BaPtV2O8 in No. 12
functional: r2SCAN shifted to the HSE06 gap
refractive index at 589 nm (at 40° from c): 2.17
refractive index at 589 nm (along b): 2.20
refractive index at 589 nm (at 44° from a): 2.23

Ho3ReO7 in No. 20
functional: r2SCAN shifted to the HSE06 gap
refractive index at 589 nm (along a): 2.19
refractive index at 589 nm (along b): 2.32
refractive index at 589 nm (along c): 2.22

ordered Sr2.5Ca0.5AlO4F in No. 42
functional: r2SCAN shifted to the HSE06 gap
refractive index at 589 nm (along a): 1.78
refractive index at 589 nm (along b): 1.77
refractive index at 589 nm (along c): 1.78

Gd2PuO6 in No. 71
functional: r2SCAN shifted to the HSE06 gap
refractive index at 589 nm (along a): 3.02
refractive index at 589 nm (along b): 2.67
refractive index at 589 nm (along c): 3.38

Bi4MnSe7 in No. 8
functional: r2SCAN+rVV10 shifted to the HSE06 gap
refractive index at 589 nm (at 29° from c): 4.48
refractive index at 589 nm (nearly perpendicular to the ac plane): 5.33
refractive index at 589 nm (at 15° from a): 5.34

GdTm(PO4)2 in I-4m2
functional: r2SCAN shifted to the HSE06 gap
refractive index at 589 nm (across c): 1.68
refractive index at 589 nm (along c): 1.75

NdYS3 in No. 62
functional: r2SCAN shifted to the HSE06 gap
refractive index at 589 nm (along a): 2.82
refractive index at 589 nm (along b): 2.84
refractive index at 589 nm (along c): 2.85

Be2MnCl6 in No. 15
functional: r2SCAN+U shifted to the HSE06 gap
refractive index at 589 nm (along b): 1.70
refractive index at 589 nm (at 42° from c): 1.70
refractive index at 589 nm (at 18° from a): 1.71

ErAc2ScO6 in P21/c
functional: r2SCAN shifted to the HSE06 gap
refractive index at 589 nm (perpendicular to the ab plane): 2.02
refractive index at 589 nm (along b): 2.03
refractive index at 589 nm (along a): 2.04

magnesium amidoborane monoammoniate (Mg(NH3)(H5BN)2) in No. 14
functional: r2SCAN+rVV10 shifted to the HSE06 gap
refractive index at 589 nm (at 27° from a): 1.59
refractive index at 589 nm (along b): 1.60
refractive index at 589 nm (at 33° from c): 1.60

Cu2AmO2(PO4)2 in No. 12
functional: r2SCAN shifted to the HSE06 gap
refractive index at 589 nm (at 17° from a): 1.86
refractive index at 589 nm (along b): 2.01
refractive index at 589 nm (at 32° from c): 2.10

Rb3AcNp2Te6 in C2/m
functional: r2SCAN+rVV10 shifted to the HSE06 gap
refractive index at 589 nm (nearly perpendicular to the ab plane): 2.43
refractive index at 589 nm (at 5° from a): 2.76
refractive index at 589 nm (along b): 3.11

CoSn2V3(PO4)6 in No. 1
functional: r2SCAN+U shifted to the HSE06 gap
refractive index at 589 nm (at 21° from a): 1.99
refractive index at 589 nm (nearly perpendicular to the ac plane): 2.04
refractive index at 589 nm (at 20° from c): 2.13

RuHBrCl6 in No. 5
functional: r2SCAN+rVV10 shifted to the HSE06 gap
refractive index at 589 nm (at 21° from c): 1.89
refractive index at 589 nm (at 36° from b): 2.08
refractive index at 589 nm (at 42° from a): 2.29

SrHCl3 in P21/c
functional: r2SCAN shifted to the HSE06 gap
refractive index at 589 nm (nearly perpendicular to the bc plane): 1.65
refractive index at 589 nm (along b): 1.68
refractive index at 589 nm (at 4° from c): 1.79

Nb2SeSBr2 in No. 44
functional: r2SCAN shifted to the HSE06 gap
refractive index at 589 nm (along a): 2.48
refractive index at 589 nm (along b): 1.31
refractive index at 589 nm (along c): 2.58

BaLaNpO6 in No. 163
functional: r2SCAN shifted to the HSE06 gap+SOC
refractive index at 589 nm (across c): 2.08
refractive index at 589 nm (along c): 1.92

C13H7ClF3NO2S in No. 2
functional: r2SCAN+rVV10 shifted to the HSE06 gap
refractive index at 589 nm (at 34° from a): 1.70
refractive index at 589 nm (at 30° from b): 1.91
refractive index at 589 nm (at 29° from c): 2.19

ordered ZnTe0.5Se0.5 in No. 160
functional: r2SCAN+rVV10 shifted to the HSE06 gap
refractive index at 589 nm (across c): 2.80
refractive index at 589 nm (along c): 2.92

K2BaThSe4 in P2/m
functional: r2SCAN+rVV10 shifted to the HSE06 gap
refractive index at 589 nm (at 34° from c): 2.24
refractive index at 589 nm (along b): 2.38
refractive index at 589 nm (at 16° from a): 2.41

Ba2MgBi2 in No. 72
functional: r2SCAN shifted to the HSE06 gap+SOC
refractive index at 589 nm (along a): 3.69
refractive index at 589 nm (along b): 3.50
refractive index at 589 nm (along c): 3.32

Cs3RbNa2As2 in P3m1
functional: r2SCAN+rVV10 shifted to the HSE06 gap
refractive index at 589 nm (across c): 3.31
refractive index at 589 nm (along c): 3.19

W2MoSe4S2 in No. 156
functional: r2SCAN shifted to the HSE06 gap+SOC
refractive index at 589 nm (across c): 4.61
refractive index at 589 nm (along c): 3.17

Na2MnGaS4 in No. 82
functional: r2SCAN shifted to the HSE06 gap
refractive index at 589 nm (across c): 2.65
refractive index at 589 nm (along c): 2.33